Simulation summary

Within ωB97X-D3(BJ), gaseous (CH2SiH2)2⁺ (doublet, cation of: 1,3-disilacyclobutane) is found to have a least positive Hirshfeld partial charge among the CH2 groups of -0.06 e, a highest sum of Hirshfeld atomic charges within one CH2 group of 0.12 e, a charge on each SiH2 unit by Hirshfeld partitioning of 0.47 e, a minimum Hirshfeld spin population on a single CH2 group of 0.02, a maximum Hirshfeld spin population on a single CH2 group of 0.59 and a Hirshfeld spin population per SiH2 group of 0.19.